Simulation summary

Compound; Symmetry; Case; Functional; Result
BaCaP; P4/nmm; -; PBEsol+D3(BJ); D(E) averaged from about 0.2 eV below to about 0.2 eV above EF 1.021 states/eV per atom
Co6Al5Ga3; Pm; Pm order with 50% unlike pairs; HSE06; computed bandgap energy 0.00 eV